DFT results

## SrAl2Te2Se2 (Pnc2)
r2SCAN results
compression modulus: 28 GPa

## CaLa2PtAl3Ge2 (Amm2)
PBEsol results
compression modulus: 79 GPa

## CdZn3Te2Se2 (Amm2)
Stillinger-Weber (force field) results
compression modulus: 64 GPa

## Co6In2CN (Fm-3m)
GAM results
compression modulus: 160 GPa

## Ca6Se3TeS2 (C2/m)
PBEsol results
compression modulus: 52 GPa

## BaMgCd (P-6m2)
PBEsol results
compression modulus: 21 GPa

## MgCdZn2S4 (R3m)
LDA results
compression modulus: 79 GPa

## TiSiC2 (P3m1)
PET-OMat-S (machine-learned potential) results
compression modulus: 178 GPa